Computed values

r2SCAN gives TiBeBaO4 in Cm a distance to the next valence band of 0.07 eV.
r2SCAN predicts that In3PdLa2 in Pmm2 has an interband ε2 (3 eV) of 12 and an interband ε2 (5 eV) of 6.8.